Computed values

[DFT-r2SCAN] TaAl10 in Fd-3m: n(Ta 5d) per atom summed over filled states = 4.7, normalized first moment of the occupied Ta 5d projected density of states about E_F = -2.74 eV, n(Al 3p) per atom summed over filled states = 2.1, normalized first moment of the occupied Al 3p projected density of states about E_F = -4.01 eV
[r²SCAN+rVV10] C₆H₁₈I₂N₂ in No. 14: n(I 5p) per atom summed over filled states = 5.7, normalized first moment of the occupied I 5p projected density of states about the VBM = -0.40 eV
[DFT-r2SCAN] TiCrIrAl in F-43m: n(Ti 3d) per atom summed over filled states = 2.9, normalized first moment of the occupied Ti 3d projected density of states about E_F = -2.71 eV, n(Cr 3d) per atom summed over filled states = 5.2, normalized first moment of the occupied Cr 3d projected density of states about E_F = -2.31 eV, n(Ir 5d) per atom summed over filled states = 8.0, normalized first moment of the occupied Ir 5d projected density of states about E_F = -3.94 eV
[r²SCAN+rVV10] Sr₃Ca₅Te₈ in No. 166: n(Te 5s) per atom summed over filled states = 1.8, normalized first moment of the occupied Te 5s projected density of states about the VBM = -9.95 eV, n(Te 5p) per atom summed over filled states = 5.4, normalized first moment of the occupied Te 5p projected density of states about the VBM = -1.52 eV
[DFT-r2SCAN] Mn₄Ni₁₅Sb in No. 123: n(Mn 3d) per atom summed over filled states = 5.7, normalized first moment of the occupied Mn 3d projected density of states about E_F = -2.56 eV, n(Ni 3d) per atom summed over filled states = 8.8, normalized first moment of the occupied Ni 3d projected density of states about E_F = -2.12 eV, n(Sb 5s) per atom summed over filled states = 1.6, normalized first moment of the occupied Sb 5s projected density of states about E_F = -11.00 eV
[r²SCAN+U] MgNiCo₂O₆ in No. 2: n(Ni 3d) per atom summed over filled states = 8.2, normalized first moment of the occupied Ni 3d projected density of states about the VBM = -2.71 eV, n(Co 3d) per atom summed over filled states = 6.9, normalized first moment of the occupied Co 3d projected density of states about the VBM = -3.74 eV, n(O 2p) per atom summed over filled states = 5.0, normalized first moment of the occupied O 2p projected density of states about the VBM = -3.42 eV
[r²SCAN+rVV10] C24H32Lu2O22 in P-1: n(Lu 5d) per atom summed over filled states = 1.2, normalized first moment of the occupied Lu 5d projected density of states about the VBM = -3.95 eV, n(Lu 4f) per atom summed over filled states = 14, normalized first moment of the occupied Lu 4f projected density of states about the VBM = -1.91 eV, n(H 1s) per atom summed over filled states = 0.5, normalized first moment of the occupied H 1s projected density of states about the VBM = -6.13 eV
[r²SCAN+rVV10] Ba₆P₂Br₃Cl in No. 12: n(Ba 5p) per atom summed over filled states = 5.9, normalized first moment of the occupied Ba 5p projected density of states about E_F = -14.70 eV, n(P 3p) per atom summed over filled states = 5.0, normalized first moment of the occupied P 3p projected density of states about E_F = -2.18 eV, n(Br 4p) per atom summed over filled states = 5.8, normalized first moment of the occupied Br 4p projected density of states about E_F = -6.11 eV
[DFT-r2SCAN] NbPtGe in No. 62: n(Nb 4d) per atom summed over filled states = 4.3, normalized first moment of the occupied Nb 4d projected density of states about E_F = -2.67 eV, n(Pt 5d) per atom summed over filled states = 8.9, normalized first moment of the occupied Pt 5d projected density of states about E_F = -4.54 eV, n(Ge 4s) per atom summed over filled states = 1.3, normalized first moment of the occupied Ge 4s projected density of states about E_F = -10.41 eV
[r²SCAN+rVV10] Tl₄CdBr₆ in No. 128: n(Tl 6s) per atom summed over filled states = 1.9, normalized first moment of the occupied Tl 6s projected density of states about the VBM = -3.52 eV, n(Tl 6p) per atom summed over filled states = 0.9, n(Cd 4d) per atom summed over filled states = 10, normalized first moment of the occupied Cd 4d projected density of states about the VBM = -7.55 eV, n(Br 4p) per atom summed over filled states = 5.4
[DFT-r2SCAN] VMoFe₂ in No. 123: n(V 3d) per atom summed over filled states = 3.9, normalized first moment of the occupied V 3d projected density of states about E_F = -2.20 eV, n(Mo 4d) per atom summed over filled states = 5.4, normalized first moment of the occupied Mo 4d projected density of states about E_F = -2.43 eV, n(Fe 3d) per atom summed over filled states = 6.7, normalized first moment of the occupied Fe 3d projected density of states about E_F = -2.86 eV
[DFT-r2SCAN] Th3Ge2 in P4/mbm: n(Th 6d) per atom summed over filled states = 2.9, normalized first moment of the occupied Th 6d projected density of states about E_F = -1.67 eV, n(Th 5f) per atom summed over filled states = 0.4, normalized first moment of the occupied Th 5f projected density of states about E_F = -1.27 eV, n(Ge 4s) per atom summed over filled states = 1.3, normalized first moment of the occupied Ge 4s projected density of states about E_F = -8.25 eV